alpha-cristobalite SiO2 (101) surface, single silanol coverage 4.9 /nm², reaction O-GaMe2* + H2O → O-GaMe(OH)* + CH4 (co-reactant's ligand exchange; following O-H* + GaMe3 → O-GaMe2* + CH4; the grafted Ga is bonded to one O and one OH of the surface), slab model with a 1.63 nm² lateral cell by transition-state theory on ωB97M-V//r2SCAN+rVV10 with a CCSD(T) cluster correction (remark: r2SCAN+rVV10 missed its lab check on barriers) → log10 of the rate of crossing the barrier in s⁻¹ (from the gas at 1 Torr, per free site, 200 °C) -4.6, log10 of the rate of crossing the barrier in s⁻¹ (from the gas at 1 Torr, per free site, 300 °C) -3.6, log10 of the rate of crossing the barrier in s⁻¹ (from the gas at 1 Torr, per free site, 400 °C) -2.9, log10 of the rate constant of crossing the barrier in s⁻¹ (from the adsorbed state, 100 °C) -6.3, log10 of the rate constant of crossing the barrier in s⁻¹ (from the adsorbed state, 200 °C) -2.5, log10 of the rate constant of crossing the barrier in s⁻¹ (from the adsorbed state, 300 °C) -0.1
Si(111), with one H on each top Si atom, etch step (*Si)SiI3 + H2O(g) → *SiH + SiI3(OH)(g) (H2O breaking the last Si-Si back bond), 1.15 nm² cell by transition-state theory on RPBE//r2SCAN+rVV10 (remark: r2SCAN+rVV10 missed its lab check on barriers; a lower path may exist) → log10 of the rate of crossing the barrier in s⁻¹ (from the gas at 1 Torr, per free site, 25 °C) -27.2, log10 of the rate of crossing the barrier in s⁻¹ (from the gas at 1 Torr, per free site, 250 °C) -14.6, log10 of the rate of crossing the barrier in s⁻¹ (from the gas at 1 Torr, per free site, 600 °C) -7.7